formula & symmetry & method & formation energy [eV atom⁻¹] \\
\hline
CsBaP & F-43m & PBEsol & -0.56 \\